Computed values

According to r2SCAN, triclinic MgAl3SiP5 in P1, triclinic has a total magnetic moment per atom of 0.00 μ_B/atom.
At the r2SCAN level, trigonal Ba8Al16O31 in P312, trigonal shows a calculated density of 4.06 g/cm^3, a decomposition energy ΔE_d (compound minus competing phases) of 15 meV atom⁻¹ and a cohesive energy of the solid of 6.21 eV per atom.
At the vdW-DF-cx level, rhombohedral Bi2Te3 in R-3m, rhombohedral shows a calculated minimum direct energy gap of 0.15 eV. When Bi2Te3 (trigonal, R-3m) is measured, the band gap is 0.13 eV.
At the Boltzmann equation in the hybrid HSE06 level, Mg2ZnV2O8 in Cmce shows an off-diagonal share of the phonon thermal conductivity at 300 K calculated with HSE06 of 18 %, a κ_ph anisotropy ratio (max/min, 300 K, HSE06-BTE) of 1.18, a HSE06 Boltzmann-transport lattice thermal conductivity κ_l along the poorest-conducting direction at 300 K of 3.09 W m⁻¹ K⁻¹, a mean relative phonon linewidth at 300 K (HSE06) of 2.9 % and a direction-averaged lattice thermal conductivity κ_lat at 300 K from the HSE06 phonon BTE of 3.43 W m⁻¹ K⁻¹.
According to HSE06, wurtzite AlSb has a calculated bandgap energy of 1.60 eV. In experiments on AlSb (zincblende, F-43m), the band gap is 1.63 eV.
At the r2SCAN level, an orthorhombic Li2AuAlAs2(310) slab in Pna2_1, orthorhombic shows a γ_surf of 0.55 J m-2.
According to r2SCAN, tetragonal Sc5GeS4 in I4/m, tetragonal has a total magnetic moment per atom of 0.00 μ_B/atom.
At the r2SCAN level, trigonal Er2Hg3Ga in P3m1, trigonal shows a ρ(300 K) of 69.9 μΩ-cm.
According to HSE06, tetragonal CsMg3GeSb in P4/nmm, tetragonal has a formation energy per atom of -0.48 eV per atom.
According to r²SCAN+U, monoclinic ScMoO2 in C2/c, monoclinic has a bulk modulus K of 141 GPa.
At the r²SCAN+rVV10 level, trigonal Bi2Mg2Te5 in P-3m1, trigonal shows a calculated bandgap energy of 0.93 eV.
According to r²SCAN0, orthorhombic Tm2ZrO5 in Cmcm, orthorhombic (remark: 4f levels left out) has a calculated bandgap energy of 6.94 eV.
According to AMSET without the carriers' screening of phonons (r²SCAN's bands fitted to HSE06's, with spin-orbit coupling), monoclinic AgCu2Sc3Se6 in C2/m, monoclinic has a ratio of the maximum n-type power factor along the best axis to the worst-axis power factor at the same carrier concentration (AMSET, 900 K) of 6.8, an AMSET-calculated best-axis power factor (PF) at 900 K, maximized over electron concentration of 23.3 μW/(cm K²), an electrical conductivity at an electron concentration of 10¹⁹ cm⁻³ and 900 K (AMSET) of 10 S/cm and an electron drift mobility μ computed using AMSET at a carrier density of 10¹⁹ cm⁻³ and 900 K of 6 cm² V⁻¹ s⁻¹.
According to HSE06, monoclinic CuO has a calculated minimum direct energy gap of 2.82 eV, a calculated density of 6.09 g/cm^3 and a decomposition energy ΔE_d (compound minus competing phases) of -164 meV atom⁻¹. Experimentally, it has a density of 6.45 g/cm³ (298 K).
At the r2SCAN level, cubic Rb2Ba2Mg7Ga4F24 in Fd-3m, cubic shows an orientationally averaged coefficient of linear thermal expansion α_L at 300 K from fully quasiharmonic r²SCAN calculations of 24.5 10⁻⁶/K and a fraction of the positive contribution to thermal expansion canceled by modes with negative Grüneisen parameters at 300 K (r2SCAN) of 0.00 %.
According to r2SCAN, the (11-23) surface of Hf2IrAl3 in R-3m has a γ_surf of 2.03 J m-2.